Compound & Case & Method & Remark & Result \\
\hline
N-adsorbed Mo(100) (θ = 5.1 N/nm², initially adsorbate-free surface) & 0.79 nm² cell & RPBE//r2SCAN+rVV10 & r2SCAN+rVV10 missed its lab check on level shifts; r2SCAN+rVV10's magnetism here may be an artefact & electronic work function 3.31 eV; work function change relative to the unmodified surface -0.60 eV \\
RhH(CO)3* fragmentation step giving RhH(CO)2* + CO* on an Rh(111) slab & - & optB88-vdW//rev-vdW-DF2 & this method puts whole depositions too far uphill & reaction energy relative to isolated adsorbed species, without coadsorbate interactions -0.34 eV \\
clean ruthenium (0001) surface & (cyclopentadienyl)trimethoxohafnium adsorbed on a full inhibitor layer of acetylacetone (enol) (bound by Hacac → C5H7O2* + ½ H2; 2.5 per nm²), less one molecule per cell,, 1.57 nm² cell & r2SCAN+rVV10 & - & shortest O–Ru distance between the molecule and the surface (O in the molecule, Ru in the surface) 2.26 Å; d(Hf_mol···O_inh), shortest 2.41 Å; elevation of the precursor's Hf above the highest non-hydrogen atom of the undisturbed layer 1.0 Å; net charge of the adsorbed molecule by Bader charge analysis 0.05 e \\
a-InGaZnO4 (6.9 OH/nm²) & O atom (bonded to C and Si; accepting an H bond from O; one of 3 alike) of intact adsorbed Si(OEt)4, coverage 0.86 per nm² & r2SCAN ΔSCF on r2SCAN+rVV10 geometries & its lab check passed, but had no case like this; one small patch, and a learned potential made the glass; the surface is metastable, as it has a lower form; partly dissociated, with a bond stretched by over 18%; a bond of the surface opens & EB(O 1s) (adsorbate-free surface E_vac = 0, calibrated to one experimental line) 536.11 eV; ΔEB(O 1s) relative to the substrate line 1.56 eV; initial-state component of the O 1s binding energy shift with respect to the substrate line 0.11 eV; O 1s core-level shift from the substrate line (final-state part only) 1.45 eV \\